Calculated properties

HSE06 band edges on the r2SCAN+rVV10 line-up predicts that a shorted capacitor of wurtzite Al0.67Sc0.33N (0001) on Pt(111) and under Zr-ended ZrN(111) (8 cation planes thick, ordered alloy with zigzag chains of the rarer cation, fcc Pt and rock-salt ZrN strained to fit the film, abrupt single-domain model, polarized toward the top interface) (remark: this method missed its lab check) has an electron barrier (interface that the polarization points away from) of 2.02 eV, an electron barrier (interface that the polarization points toward) of 0.74 eV, a hole barrier (interface that the polarization points away from) of 1.90 eV and a hole barrier (interface that the polarization points toward) of 3.18 eV.
HSE06 band edges on the r2SCAN+rVV10 line-up predicts that a shorted capacitor of polar (Pca21) Hf0.5Zr0.5O2 (001) between Ti-ended TiN(111) electrodes (8 cation planes thick, ordered alloy, rock-salt TiN strained to fit the film, single domain, polarization counted from cubic fluorite, with Al in place of all the outermost cations and 1/2 O removed for each outermost cation at its top interface, polarized toward the top interface) (remark: this method missed its lab check; an interface reacted) has an electron barrier (interface that the polarization points away from) of 1.31 eV, an electron barrier (interface that the polarization points toward) of 0.98 eV, a hole barrier (interface that the polarization points away from) of 4.44 eV and a hole barrier (interface that the polarization points toward) of 4.77 eV.
LDA on r2SCAN+rVV10 geometries gives a short-circuited RuAl(110)/Hf0.5Zr0.5O2(001)/RuAl(110) capacitor with a ferroelectric Pca2_1 film (8 cation planes thick, ordered alloy, CsCl-type RuAl strained to fit the film, abrupt single-domain model, polarization counted from cubic fluorite, with 1/2 O added and 1/2 H added for each outermost cation at its top interface, polarized toward the top interface) (remark: the same calculation in HSE06 missed its lab check) an electron barrier (interface that the polarization points away from) of 1.33 eV, an electron barrier (interface that the polarization points toward) of 1.58 eV, a hole barrier (interface that the polarization points away from) of 2.66 eV and a hole barrier (interface that the polarization points toward) of 2.40 eV.
HSE06 band edges on the r2SCAN+rVV10 line-up gives (0001)-oriented wurtzite Al0.67Sc0.33N between short-circuited titanium-terminated TiN(111) electrodes (8 cation planes thick, ordered alloy with zigzag chains of the rarer cation, rock-salt TiN strained to fit the film, single domain, with Al in place of the metal of the electrode's first plane at its top interface, polarized toward the top interface) (remark: this method missed its lab check; the electrode is strained by up to 5.6%) an electron barrier (interface that the polarization points away from) of 1.01 eV, an electron barrier (interface that the polarization points toward) of 1.98 eV, a hole barrier (interface that the polarization points away from) of 3.29 eV and a hole barrier (interface that the polarization points toward) of 2.31 eV.
spin-polarized r2SCAN+rVV10 on geometries relaxed without spin gives a shorted capacitor of wurtzite Al0.67Sc0.33N (0001) between Pt(111) electrodes (8 cation planes thick, ordered alloy with zigzag chains of the rarer cation, fcc Pt strained to fit the film, single domain, with 1/3 F added for each outermost cation at its top interface, polarized away from the top interface) (remark: the same calculation in HSE06 missed its lab check; an interface reacted) an electron barrier (interface that the polarization points away from) of 2.06 eV, an electron barrier (interface that the polarization points toward) of 2.20 eV, a hole barrier (interface that the polarization points away from) of 1.29 eV and a hole barrier (interface that the polarization points toward) of 1.15 eV.
RPBE on r2SCAN+rVV10 geometries predicts that a ferroelectric o-phase (Pca21) ZrO2 (111) layer between two grounded Ru (0001) contacts (6 cation planes thick, hcp Ru strained to fit the film, abrupt single-domain model, polarization counted from cubic fluorite, with 1 O added for each outermost cation at its top interface, polarized away from the top interface) (remark: the same calculation in HSE06 missed its lab check) has an electron barrier (interface that the polarization points away from) of 2.17 eV, an electron barrier (interface that the polarization points toward) of 1.72 eV, a hole barrier (interface that the polarization points away from) of 1.75 eV and a hole barrier (interface that the polarization points toward) of 2.20 eV.
RPBE on r2SCAN+rVV10 geometries gives a shorted MIM capacitor with a monoclinic (P21/c) ZrO2(001) dielectric and Ir(110) electrodes (8 cation planes, clamped to the polar-phase lattice, diad axis a along the polar phase's long axis, fcc iridium electrodes lattice-matched to the film, ideally abrupt, monodomain) (remark: the same calculation in HSE06 missed its lab check) an electron barrier (mean of both interfaces) of 1.25 eV and a hole barrier (mean of both interfaces) of 2.51 eV.
LDA on r2SCAN+rVV10 geometries gives a short-circuited V(111)/ZrO2(111)/V(111) capacitor with the film in the ferroelectric Pca2_1 phase (single-domain ferroelectric 6 cation planes thick, misfit taken up by straining bcc V, abrupt interfaces, taking P = 0 for cubic fluorite) (remark: the same calculation in HSE06 missed its lab check; an electrode reconstructed) an electron barrier (interface that the polarization points away from) of 0.68 eV, an electron barrier (interface that the polarization points toward) of 0.81 eV, a hole barrier (interface that the polarization points away from) of 3.09 eV and a hole barrier (interface that the polarization points toward) of 2.95 eV.
HSE06 band edges on the r2SCAN+rVV10 line-up predicts that a shorted capacitor of tetragonal (P42/nmc) ZrO2 (100) between O-ended IrO2(100) electrodes (8 cation planes thick, clamped to the polar phase's lattice, pseudocubic indices, fourfold axis in the plane along the polar phase's long axis, rutile IrO2 strained to fit the film, single domain) (remark: this method missed its lab check) has an electron barrier (mean of both interfaces) of 2.88 eV and a hole barrier (mean of both interfaces) of 2.78 eV.
LDA on r2SCAN+rVV10 geometries gives a polar o-phase (Pca21) Hf0.5Zr0.5O2 (001) layer between two grounded Si-terminated CoSi2 (001) contacts (8 cation planes thick, ordered alloy, fluorite-type CoSi2 strained to fit the film, abrupt single-domain model, polarization counted from cubic fluorite, with 1/2 O removed and 1/2 N added for each outermost cation at its top interface, polarized away from the top interface) (remark: the same calculation in HSE06 missed its lab check; the electrode is strained by up to 5.1%) an electron barrier (interface that the polarization points away from) of 1.21 eV, an electron barrier (interface that the polarization points toward) of 1.24 eV, a hole barrier (interface that the polarization points away from) of 2.75 eV and a hole barrier (interface that the polarization points toward) of 2.72 eV.